First-principles data

crystal & space group & method & result \\
\hline
U3ZrSb5 & P6_3/mcm & r²SCAN+rVV10 & electrons per atom (filled shells, U 6d) 2.6; electrons per atom (filled shells, U 5f) 3.1; band centre from the Fermi level (filled shells, U 5f) -0.84 eV; electrons per atom (filled shells, Zr 4d) 3.1; band centre from the Fermi level (filled shells, Zr 4d) -2.30 eV; electrons per atom (filled shells, Sb 5s) 1.5 \\
AgZn2AlS4 & I-42m & DFT-r2SCAN & electrons per atom (filled shells, Ag 4d) 9.8; band centre from the valence band top (filled shells, Ag 4d) -2.58 eV; electrons per atom (filled shells, Zn 3d) 10; band centre from the valence band top (filled shells, Zn 3d) -6.36 eV; electrons per atom (filled shells, Al 3p) 1.6; electrons per atom (filled shells, S 3p) 5.0 \\
PtGa5 & P2_1/m & DFT-r2SCAN & electrons per atom (filled shells, Pt 5d) 8.9; band centre from the Fermi level (filled shells, Pt 5d) -4.37 eV; electrons per atom (filled shells, Ga 4s) 1.1; band centre from the Fermi level (filled shells, Ga 4s) -6.31 eV; electrons per atom (filled shells, Ga 4p) 2.0; band centre from the Fermi level (filled shells, Ga 4p) -4.07 eV \\
KYbSiS4 & P2_1 & DFT-r2SCAN & electrons per atom (filled shells, K 3p) 6.0; band centre from the valence band top (filled shells, K 3p) -12.83 eV; electrons per atom (filled shells, Yb 5d) 1.8; electrons per atom (filled shells, Yb 4f) 13.3; band centre from the valence band top (filled shells, Yb 4f) -1.44 eV; electrons per atom (filled shells, Si 3p) 2.2 \\
La6NSe3S2 & C2/m & r²SCAN+rVV10 & electrons per atom (filled shells, Se 4p) 4.5; band centre from the Fermi level (filled shells, Se 4p) -4.08 eV; electrons per atom (filled shells, S 3p) 4.4; band centre from the Fermi level (filled shells, S 3p) -4.71 eV \\
BaLuCo4O7 & Cc & r²SCAN+U & electrons per atom (filled shells, Ba 5p) 5.9; band centre from the valence band top (filled shells, Ba 5p) -12.04 eV; electrons per atom (filled shells, Lu 5d) 1.2; band centre from the valence band top (filled shells, Lu 5d) -3.71 eV; electrons per atom (filled shells, Lu 4f) 14; band centre from the valence band top (filled shells, Lu 4f) -2.43 eV \\
C12H44Cl12In2N6O4 & P-1 & r²SCAN+rVV10 & electrons per atom (filled shells, N 2p) 3.6; band centre from the valence band top (filled shells, N 2p) -6.95 eV; electrons per atom (filled shells, H 1s) 0.6; band centre from the valence band top (filled shells, H 1s) -5.44 eV; electrons per atom (filled shells, In 5s) 0.8; band centre from the valence band top (filled shells, In 5s) -5.79 eV \\
ScZrCSe & P6_3mc & DFT-r2SCAN & electrons per atom (filled shells, Sc 3d) 1.8; band centre from the Fermi level (filled shells, Sc 3d) -2.83 eV; electrons per atom (filled shells, Zr 4d) 2.8; electrons per atom (filled shells, C 2p) 3.4; band centre from the Fermi level (filled shells, C 2p) -2.81 eV; electrons per atom (filled shells, Se 4p) 4.7 \\
TbNiGe3 & Cmmm & DFT-r2SCAN & electrons per atom (filled shells, Ge 4p) 2.8; band centre from the Fermi level (filled shells, Ge 4p) -3.73 eV \\
Sc2Rh5ZnGe2 & P4/mbm & DFT-r2SCAN & electrons per atom (filled shells, Ge 4s) 1.3; band centre from the Fermi level (filled shells, Ge 4s) -10.22 eV; electrons per atom (filled shells, Ge 4p) 2.8; band centre from the Fermi level (filled shells, Ge 4p) -4.53 eV \\
C9H15NO4 & P-1 & r²SCAN+rVV10 & electrons per atom (filled shells, C 2p) 2.7; band centre from the valence band top (filled shells, C 2p) -5.54 eV; electrons per atom (filled shells, H 1s) 0.6; band centre from the valence band top (filled shells, H 1s) -5.49 eV; electrons per atom (filled shells, O 2p) 4.6; band centre from the valence band top (filled shells, O 2p) -3.95 eV \\
Sc3Al5 & Pnma & DFT-r2SCAN & electrons per atom (filled shells, Sc 3d) 2.0; band centre from the Fermi level (filled shells, Sc 3d) -1.55 eV; electrons per atom (filled shells, Al 3p) 2.3; band centre from the Fermi level (filled shells, Al 3p) -2.93 eV \\